DFT results

compound; space group; functional; shear modulus [GPa]; Young's modulus [GPa]
Fe4O5; Cmcm, #63; r2SCAN+U; 65; 176
MgTi4Co5; R-3m, #166; PBEsol; 74.1; 194
AcFe2H6; P6/mmm, #191; r2SCAN; 59; 147
SrCa3Mg4Si8O24; P2; r2SCAN; 74; 183
ScPt7Si2; I4/mmm, #139; r2SCAN; 82; 218
Co6Al5Si; Cmmm; r2SCAN; 129; 317
K2Ti(OH)6; R-3, #148; r2SCAN; 20; 51
RhO2; P42/mnm; r2SCAN; 88; 236